Q: What does PBE+D3(BJ) give for InSn (P63/mmc)?
A: The lowest ω$_{opt}$(Γ) (< 0 if imaginary) is 73.21 1/cm.

Q: What does PBEsol give for In$_2$MoO$_6$ (No. 162)?
A: The lowest ω$_{opt}$(Γ) (< 0 if imaginary) is 53.35 1/cm, the average high-frequency dielectric constant is 7.041, the long-wavelength index of refraction (isotropic average) is 2.653 and the birefringence Δn (n$_e$ − n$_o$) is 0.168.

Q: What does PET-OMat-S (machine-learned potential) give for GeSi (No. 187) (biaxial ε$_∥$ = -1%, (10-10) plane)?
A: The lowest ω$_{opt}$(Γ) (< 0 if imaginary) is 72.19 1/cm.

Q: What does PBEsol give for AlGaO$_3$ (No. 161)?
A: The lowest ω$_{opt}$(Γ) (< 0 if imaginary) is 189.2 1/cm.

Q: What does PBE give for Mg4SiGe (R-3m)?
A: The lowest ω$_{opt}$(Γ) (< 0 if imaginary) is 98.16 1/cm.

Task: estimate the SevenNet-0 (machine-learned potential) result for BaNbMnSb2 (I-4m2).
Answer: lowest ω$_{opt}$(Γ) (< 0 if imaginary) 35.00 1/cm

Task: estimate the PBE result for AgTa$_3$ (No. 221).
Answer: lowest ω$_{opt}$(Γ) (< 0 if imaginary) 111.0 1/cm

Task: estimate the MACE-MPA-0+D3(BJ) (machine-learned potential) result for GeHfO$_4$ (No. 115).
Answer: lowest ω$_{opt}$(Γ) (< 0 if imaginary) -56.56 1/cm

In experiments on unstrained Al4C3 (hexagonal, R-3m), the refractive index is 2.7 (at 589 nm).
Task: estimate the PBEsol result for rhombohedral Al4C3 (R-3m) (+3% biaxial strain in the (0001) plane).
Answer: lowest ω$_{opt}$(Γ) (< 0 if imaginary) 169.8 1/cm, average high-frequency dielectric constant 8.388 and long-wavelength index of refraction (isotropic average) 2.896

Q: What does PET-OMat-S (machine-learned potential) give for KMgSb (No. 129) (keeping the KMgBi lattice)?
A: The lowest ω$_{opt}$(Γ) (< 0 if imaginary) is 72.26 1/cm.

Q: What does PBE+D4 give for rock-salt ClLi (No. 225) (biaxial ε$_∥$ = +1%, (001) plane)?
A: The lowest ω$_{opt}$(Γ) (< 0 if imaginary) is 171.6 1/cm.

Q: What does PET-OMAD-S (machine-learned potential) give for Ag4AsI (I4/mmm)?
A: The lowest ω$_{opt}$(Γ) (< 0 if imaginary) is -32.58 1/cm.

Q: What does SevenNet-l3i5+D3(BJ) (machine-learned potential) give for Ge$_2$NiPtZr$_2$ (No. 115)?
A: The lowest ω$_{opt}$(Γ) (< 0 if imaginary) is 99.77 1/cm.

Task: estimate the PET-MAD-S 1.6 (machine-learned potential) result for Sc4GaN5 (C2/m).
Answer: lowest ω$_{opt}$(Γ) (< 0 if imaginary) 108.7 1/cm

Q: What does PET-OMat-S (machine-learned potential) give for Ge$_2$HfSn (No. 115)?
A: The lowest ω$_{opt}$(Γ) (< 0 if imaginary) is 37.14 1/cm.

Q: What does PBE+D3(BJ) give for Cl$_4$Hf (No. 13) (uniaxial strain ∥ [100]: +1%)?
A: The lowest ω$_{opt}$(Γ) (< 0 if imaginary) is 36.92 1/cm, the average high-frequency dielectric constant is 3.227 and the long-wavelength index of refraction (isotropic average) is 1.796.